Simulation summary

Cs4Si4Te3Se7 (space group Cc, #9)
functional: HSE06
theoretical least direct gap: 2.97 eV